Simulation summary

Calculations on Sn3Si2GeO12 (space group P2) with DFT (PBE) (remark: doubtful: the cell and its end members may not have kept one structure) yield a mixing energy relative to SnSiO$_4$ and SnGeO$_4$ in the P2 structure of 3.114 meV/atom.